Ag$_5$Pb$_2$O$_6$ [P$\bar{3}$1m], As atom occupying a Pb lattice site, 16.7% As substitution by r2SCAN => a-axis lattice constant 5.897 Å, length of lattice vector c 6.431 Å, ⟨d$_{NN}$⟩ (dopant site, 6-fold coordination) 1.884 Å, change in cell volume per atom -2.592 %
Co$_2$AgCu [R$\bar{3}$m], (11$\bar{2}$0)-oriented surface, 3.9 Å thick film by HSE06 => electron work function 4.04 eV
zinc hexafluorostannate [R$\bar{3}$], In atom occupying a Sn lattice site, sublattice concentration 1/4 by vdW-DF2 => net μ$_{spin}$ per cell 1 Bohr magnetons, maximum site-projected spin moment 0.096 Bohr magnetons
Ag$_6$Zn$_6$Sn [C2/m], Cu atom occupying an Ag lattice site (site 3 of 3), sublattice concentration 1/12 by r2SCAN+SOC (remark: doubtful: the cells may differ in a second way, such as a distortion that only some of them made, so their differences needn't come from the stated change) => density of states N(E) averaged over approximately E$_F$ ± 0.4 eV 0.255 states/eV per atom
stannite-type Cu$_2$HgSiTe$_4$, Bi atom occupying a Te lattice site, sublattice concentration 1/16 by HSE06 => theoretical largest energy gap near the Fermi level 0.356 eV, theoretical energy separation between the highest filled and lowest empty states 0.000 eV
tetragonal PbTiO3 [P4mm], C substituting for O (1-fold site), 1 in 18 by MACE-MPA-0 (machine-learned potential) => ΔE$_{sub}$ 7.63 eV
magnesium disulfate [P$\bar{1}$], Te atom occupying a S lattice site (4-fold site), sublattice concentration 1/8 by MGGAC => theoretical largest energy gap near the Fermi level 4.292 eV, theoretical energy separation between the highest filled and lowest empty states 4.292 eV
VPt3S4Se4, Fe substituting for Pt (next to 3 S and 3 Se) in a sheet, 1 in 9 by HSE06 => theoretical largest energy gap near the Fermi level 0.697 eV, theoretical energy separation between the highest filled and lowest empty states 0.697 eV, net μ$_{spin}$ per cell 3 Bohr magnetons, maximum site-projected spin moment 1.338 Bohr magnetons
Cu$_2$CoCrO$_4$ [C2/m], Cl atom occupying an O lattice site (next to 3 Co and 1 Cu), sublattice concentration 1/16 by PBEsol => a-axis lattice constant 4.944 Å, lattice parameter b 2.923 Å, length of lattice vector c 11.53 Å, ⟨d$_{NN}$⟩ (dopant site, 4-fold coordination) 2.102 Å, change in cell volume per atom 3.797 %
Pb$_2$CdO$_2$I$_2$ [C2/m], ultrathin sheet, 1 monolayer by HISS => m$_e$* 0.40 m0
ordered Ga$_{0.5}$Al$_{0.5}$Sb [P$\bar{4}$m2], Ge atom occupying a Ga lattice site (site 1 of 2), sublattice concentration 1/6 by TM => theoretical largest energy gap near the Fermi level 0.292 eV, theoretical energy separation between the highest filled and lowest empty states 0.000 eV
NbCo$_3$Al$_2$ [P4/mmm] by MACE-MPA-0 (machine-learned potential) (remark: without LO-TO splitting) => maximum zone-center phonon frequency (no LO-TO splitting) 346 1/cm
HfZrPd$_2$Cu$_2$Al$_2$ [P$\bar{4}$m2], neutral antisite Al on the Cu sublattice, 32-atom cell, chemical potentials of the pure elements by HSE06 (remark: doubtful: it includes the strain energy of another functional's geometry) => defect formation energy -0.08 eV
ZrTi$_2$Fe$_2$Cu [I4mm] by PBEsol => density of states N(E) averaged over approximately E$_F$ ± 0.4 eV 0.820 states/eV per atom, enthalpy of mixing ΔH$_{mix}$ from the P4/mmm end members Zr$_3$Fe$_2$Cu and Ti$_3$Fe$_2$Cu 33.95 meV/atom
PtPd3 [P-6m2], (11-20) surface, 5.5 Å film by optB88-vdW => electron work function 5.31 eV
LaSc$_2$NO$_2$ [P$\bar{3}$m1], (11$\bar{2}$0)-oriented surface, 8.0 Å thick film by r2SCAN => density of states N(E) averaged over approximately E$_F$ ± 0.2 eV 0.363 states/eV per atom